[PBEsol] LaCoZn3 in Pm-3m, at 15 gigapascals: atomic volume = 16.6 Å3/atom
[r2SCAN] Ga2Al3O8 in C2/m, -1% [100] uniaxial strain: atomic volume = 9.7 Å3/atom